Q: What does RPBE on r2SCAN+rVV10 geometries give for a shorted parallel-plate capacitor made of (0001)-oriented WZ AlN and (111)-oriented, titanium-terminated TiN electrodes (8 cation planes thick, rock-salt TiN strained to fit the film, abrupt single-domain model, with 1 N added for each outermost cation at its top interface, polarized toward the top interface) (remark: not checked against measurements; includes any change in the interface's reconstruction)?
A: The uncorrected E_form relative to the stoichiometric interface, with the nitrogen chemical potential set by N2 at 0 K is -2.07 eV per N added.

Task: estimate the RPBE on r2SCAN+rVV10 geometries result for the Pt(111)/wz-AlN(0001)/Pt(111) heterostructure under short-circuit conditions (8 cation planes thick, fcc Pt strained to fit the film, abrupt single-domain model, with 2/3 N added for each outermost cation at its top interface, polarized toward the top interface) (remark: not checked against measurements; an electrode reconstructed; an electrode reconstructed in the reference capacitor; includes any change in the interface's reconstruction).
Answer: uncorrected E_form relative to the stoichiometric interface, with the nitrogen chemical potential set by N2 at 0 K 1.35 eV per N added